one Ti atom on a free-standing h-BN monolayer with a four-atom vacancy (one N atom plus its three nearest neighbors removed) | RPBE on r2SCAN+rVV10 geometries (remark: the same calculation in r2SCAN+rVV10 missed its lab check) | −ΔE_ads at the most stable site, relative to the free atom 10.05 eV | ΔE at the most stable site, relative to an adatom on the defect-free sheet -9.68 eV
single Ti atom on freestanding graphene containing a C monovacancy at 2% biaxial tension | HSE06+rVV10 on r2SCAN+rVV10 geometries (remark: the same calculation in r2SCAN+rVV10 missed its lab check) | −ΔE_ads at the most stable site, relative to the free atom 8.34 eV | ETS − E_free atom for penetration through the sheet -4.85 eV | ΔE at the most stable site, relative to an adatom on the defect-free sheet -6.75 eV | energy at the top of the pass-through path measured from the adatom state on the pristine monolayer -3.27 eV
single In atom on bicrystalline freestanding monolayer h-BN, 21.8° tilt boundary, 5-7 ring structure with N-N bonds | RPBE on r2SCAN+rVV10 geometries (remark: the same calculation in r2SCAN+rVV10 missed its lab check) | −ΔE_ads at the most stable site, relative to the free atom 0.30 eV | ETS − E_free atom for penetration through the sheet 4.16 eV | ΔE at the most stable site, relative to an adatom on the defect-free sheet -0.40 eV | energy at the top of the pass-through path measured from the adatom state on the pristine monolayer 4.05 eV
single Mn atom on free-standing ML 1T-HfS2 with a top-bottom S vacancy pair at the shortest possible separation | r2SCAN+rVV10 (remark: this method missed its lab check) | −ΔE_ads at the most stable site, relative to the free atom 2.94 eV | ETS − E_free atom for penetration through the sheet -1.17 eV | adsorption energy at the most stable site relative to bulk Mn, negative if more stable than the bulk 0.52 eV | energy relative to bulk Mn at the transition state for passing through 2.28 eV | ΔE at the most stable site, relative to an adatom on the defect-free sheet -0.62 eV | energy at the top of the pass-through path measured from the adatom state on the pristine monolayer 1.15 eV
tetragonal CuAl2 (copper dialuminide) (space group I4/mcm), interstitial-interstitial N–O complex, θ structure, 96-site supercell, solute spacing 4.93 Å, coordination shells sharing no host atom, 4 Al around N, 4 Al around O | PBEsol on rescaled r2SCAN geometries (remark: not checked against measurements) | E_bind (> 0 attractive, < 0 repulsive) -0.016 eV
one Nb atom on free-standing monolayer 1H-MoS2 with a vacancy of one Mo and three of its S neighbours (cut from the upper face) | RPBE on r2SCAN+rVV10 geometries (remark: the same calculation in r2SCAN+rVV10 missed its lab check) | −ΔE_ads at the most stable site, relative to the free atom 8.09 eV | ETS − E_free atom for penetration through the sheet -6.17 eV | ΔE at the most stable site, relative to an adatom on the defect-free sheet -5.93 eV | energy at the top of the pass-through path measured from the adatom state on the pristine monolayer -4.02 eV
one Na atom on a free-standing 1H-TaS2 sheet with an isolated Ta vacancy | RPBE on rev-vdW-DF2 geometries (remark: the same calculation in r2SCAN+rVV10 missed its lab check) | −ΔE_ads at the most stable site, relative to the free atom 2.95 eV | ETS − E_free atom for penetration through the sheet -2.14 eV | ΔE at the most stable site, relative to an adatom on the defect-free sheet -0.26 eV | energy at the top of the pass-through path measured from the adatom state on the pristine monolayer 0.56 eV
cubic Cu (copper) (space group Fm-3m), substitutional-interstitial W-B pair (W on the Cu site), separated by 2.04 Å, 4 host atoms adjacent to both, 5 Cu around B, 108-site supercell | DFT (r2SCAN) (remark: not checked against measurements; the lone B has another site of nearly the same energy) | E_bind (> 0 attractive, < 0 repulsive) 0.578 eV
one Mn atom on free-standing pristine monolayer 1T-SnS2 | rev-vdW-DF2 on r2SCAN+rVV10 geometries (remark: the same calculation in r2SCAN+rVV10 missed its lab check) | −ΔE_ads at the most stable site, relative to the free atom 3.42 eV | ETS − E_free atom for penetration through the sheet -1.10 eV
single Ga atom on freestanding pristine monolayer 1T-SnS2 | r2SCAN+rVV10 (remark: this method missed its lab check) | −ΔE_ads at the most stable site, relative to the free atom 2.88 eV | ETS − E_free atom for penetration through the sheet 0.75 eV | adsorption energy at the most stable site relative to bulk Ga, negative if more stable than the bulk 0.15 eV | energy relative to bulk Ga at the transition state for passing through 3.78 eV
isolated Ni atom on a suspended pristine GaSe monolayer | HSE06+rVV10 on r2SCAN+rVV10 geometries (remark: the same calculation in r2SCAN+rVV10 missed its lab check) | −ΔE_ads at the most stable site, relative to the free atom 3.13 eV | ETS − E_free atom for penetration through the sheet -1.64 eV
Al (space group Fm-3m), Cu-H pair (Cu on Al's site and interstitial H), 108-site supercell, 3.27 Å apart, sharing 2 host neighbours, H beside 4 Al | RPBE on rescaled r2SCAN geometries (remark: not checked against measurements; takes r2SCAN's k-mesh correction, which is too large for this functional) | E_bind (> 0 attractive, < 0 repulsive) 0.011 eV
one Pd atom on free-standing pristine graphene, at 2% biaxial tension | HSE06+rVV10 on r2SCAN+rVV10 geometries (remark: the same calculation in r2SCAN+rVV10 missed its lab check) | −ΔE_ads at the most stable site, relative to the free atom 1.31 eV | ETS − E_free atom for penetration through the sheet 9.70 eV
Pd adatom on a free-standing GaS monolayer containing a single top-layer S vacancy | RPBE on r2SCAN+rVV10 geometries (remark: the same calculation in r2SCAN+rVV10 missed its lab check) | −ΔE_ads at the most stable site, relative to the free atom 3.60 eV | ETS − E_free atom for penetration through the sheet -0.64 eV | ΔE at the most stable site, relative to an adatom on the defect-free sheet -2.41 eV | energy at the top of the pass-through path measured from the adatom state on the pristine monolayer 0.55 eV
one F atom on free-standing monolayer h-BN with a divacancy | r2SCAN+rVV10 (remark: barely checked against measurements) | E(host) + E(free atom) − E(host + atom) at the lowest-energy site 6.79 eV | energy relative to ½ F2 (at its deepest site) -5.95 eV | energy relative to an adatom on the pristine sheet (at its deepest site) -5.16 eV
single Co atom on freestanding pristine monolayer 1T-SnS2 | HSE06+rVV10 on r2SCAN+rVV10 geometries (remark: the same calculation in r2SCAN+rVV10 missed its lab check) | −ΔE_ads at the most stable site, relative to the free atom 2.92 eV | ETS − E_free atom for penetration through the sheet -0.60 eV
one Mn atom on a free-standing 1H-MoTe2 sheet with an isolated Mo vacancy | rev-vdW-DF2 on r2SCAN+rVV10 geometries (remark: the same calculation in r2SCAN+rVV10 missed its lab check) | −ΔE_ads at the most stable site, relative to the free atom 6.71 eV | ETS − E_free atom for penetration through the sheet -1.38 eV | ΔE at the most stable site, relative to an adatom on the defect-free sheet -6.14 eV | energy at the top of the pass-through path measured from the adatom state on the pristine monolayer -0.81 eV
Na adatom on a free-standing GaSe monolayer containing a single top-layer Se vacancy | rev-vdW-DF2 on r2SCAN+rVV10 geometries (remark: the same calculation in r2SCAN+rVV10 missed its lab check) | −ΔE_ads at the most stable site, relative to the free atom 1.62 eV | ETS − E_free atom for penetration through the sheet 1.25 eV | ΔE at the most stable site, relative to an adatom on the defect-free sheet -0.79 eV | energy at the top of the pass-through path measured from the adatom state on the pristine monolayer 2.08 eV
cubic Co (cobalt metal) (space group Fm-3m), pair of oxygen interstitials, supercell with 108 lattice sites | RPBE on rescaled r2SCAN geometries (remark: not checked against measurements) | maximum binding energy among the configurations examined (attraction positive) 0.219 eV
cubic Mo (molybdenum) (space group Im-3m), pair of carbon interstitials, 108-site supercell, C–C distance 2.86 Å, 2 shared host neighbors, each C coordinated by 6 Mo | DFT (r2SCAN) (remark: not checked against measurements; the interaction reaches far, so further shells and periodic images may matter) | E_bind (> 0 attractive, < 0 repulsive) 0.365 eV
one Zn atom on free-standing monolayer 1H-MoS2 with a vacancy of one Mo and three of its S neighbours (cut from the upper face) | HSE06+rVV10 on r2SCAN+rVV10 geometries (remark: the same calculation in r2SCAN+rVV10 missed its lab check) | −ΔE_ads at the most stable site, relative to the free atom 1.77 eV | ΔE at the most stable site, relative to an adatom on the defect-free sheet -1.56 eV
one V adatom on unsupported graphene with a hexagonal hexavacancy, one whole carbon ring taken out | rev-vdW-DF2 on r2SCAN+rVV10 geometries (remark: the same calculation in r2SCAN+rVV10 missed its lab check) | −ΔE_ads at the most stable site, relative to the free atom 8.19 eV | ΔE at the most stable site, relative to an adatom on the defect-free sheet -6.92 eV
single Pt adatom on free-standing monolayer h-BN with an H-terminated six-atom ring vacancy (6 rim atoms, one H each) | HSE06+rVV10 on r2SCAN+rVV10 geometries (remark: the same calculation in r2SCAN+rVV10 missed its lab check; a lower state that displaces an atom of the sheet isn't counted) | −ΔE_ads at the most stable site, relative to the free atom 1.72 eV | ΔE at the most stable site, relative to an adatom on the defect-free sheet -0.16 eV
one chlorine atom on defect-free free-standing hexagonal bilayer SiO2 | HSE06-D3(BJ) on r2SCAN+rVV10 geometries (remark: barely checked against measurements) | E(host) + E(free atom) − E(host + atom) at the lowest-energy site 0.09 eV | energy relative to ½ Cl2 (at its deepest site) 1.23 eV